Calculated properties

At the PBEsol level, GaLuO3 [R-3c] shows an atomic volume of 10.7 Å³ per atom.
At the r2SCAN+D3(BJ) level, NbMo2SSe5 [Cm] shows an atomic volume of 20.4 Å³ per atom.
At the r2SCAN level, Mg3Zr2 [R-3m] shows an atomic volume of 23.3 Å³ per atom.
At the PET-OMAD-S+D3(BJ) (machine-learned potential) level, Ga2Te2S3 [C2/m] shows an atomic volume of 23.3 Å³ per atom.